Simulation summary

Al₂Sc in Fd3̄m, unsupported 1.69-nm-thick nanosheet with (110) faces, made, 13 atomic layers, both faces Al-terminated, 300 K, current along [001] by RPBE on rescaled r2SCAN geometries (remark: not checked against measurements) -> Sharvin conductance per unit width with EF shifted by -0.2 eV 10.6 G₀/nm, Sharvin conductance per unit width with EF shifted by -0.1 eV 8.89 G₀/nm, Sharvin conductance per unit width with EF shifted by +0.1 eV 8.10 G₀/nm, Sharvin conductance per unit width with EF shifted by +0.2 eV 7.98 G₀/nm
Ta₂Si in I4/mcm, unsupported 0.29-nm-thick nanosheet with (110) faces, made, 3 atomic layers, both faces Ta-terminated and cut 0.75 Å above the next Si layer, 300 K, current along [1-1-1] by PBEsol on rescaled r2SCAN geometries (remark: not checked against measurements; the relaxation wasn't fully converged; functionals differ widely on its moments) -> ballistic conductance per unit width 4.58 G₀/nm, Sharvin conductance per unit area 1.23 ×10¹⁵ S/m², (G_bal/A)/(G_bal/A)_bulk 2.77, (σ/τ)/(σ/τ)_bulk at equal constant τ 2.89
Pt₂Al₃ in P3̄m1, unsupported 1.17-nm-thick nanosheet with (101̄0) faces, made, 10 atomic layers, both faces Al-terminated, 300 K, current along [0001] by PBEsol on rescaled r2SCAN geometries (remark: not checked against measurements) -> ballistic conductance per unit width 3.58 G₀/nm, Sharvin conductance per unit area 0.238 ×10¹⁵ S/m², (G_bal/A)/(G_bal/A)_bulk 0.723, (σ/τ)/(σ/τ)_bulk at equal constant τ 0.552
NbP in I41md, free-standing 0.66 nm thick (112) film, 6 atomic layers, unlike faces with the top one Nb-terminated, with 3.4 O atoms/nm² adsorbed in an ordered layer on the top face, 300 K, current along [1-10] by PBEsol + non-self-consistent spin-orbit coupling on rescaled r2SCAN geometries (remark: not checked against measurements) -> ballistic conductance per unit width 1.97 G₀/nm, Sharvin conductance per unit area 0.234 ×10¹⁵ S/m², (G_bal/A)/(G_bal/A)_bulk 3.63, (σ/τ)/(σ/τ)_bulk at equal constant τ 1.34